DFT results

- [1-210] symmetric tilt grain boundary with boundary plane (10-11) in hcp Re: DFT (r2SCAN) shortest Re-Re distance 2.60 Å